HSE06+BSE run on ordered Mg1.5Zn0.5InPN4 in P1, No. 1, on the lattice of Mg3ZnGa2P2N8 finished: refractive index at 589 nm with excitons = 2.198
HSE06+BSE run on MgSiO3 post-perovskite in Cmcm, No. 63, +1.2% uniaxial strain along [100] finished: refractive index at 589 nm with excitons = 1.820 [lab value: unstrained MgSiO3 (clinoenstatite, P21/c): refractive index = 1.654 (at 589 nm)]
G0W0+BSE run on Sr2Sn3O8 in C2/m finished: refractive index at 589 nm with excitons = 1.937
HSE06+BSE run on NbBiO4 in P2/c, No. 13 finished: refractive index at 589 nm with excitons = 2.753
HSE06+BSE run on ZnCa4O5 in I4, No. 79, +1% biaxial strain in the (001) plane finished: refractive index at 589 nm with excitons = 2.060
HSE06+BSE run on C2MgN2Se2 in P21/c, at 4.5 GPa finished: refractive index at 589 nm with excitons = 2.350
HSE06+BSE run on BaO in P63mc, No. 186 finished: refractive index at 589 nm with excitons = 2.072 [lab value: BaO (Fm-3m): refractive index = 1.98 (at 589.3 nm, 293 K)]
HSE06+BSE run on NbSeSH in R3m, No. 160, -4.5% uniaxial strain along [11-20], other dimensions held finished: refractive index at 589 nm with excitons = 3.792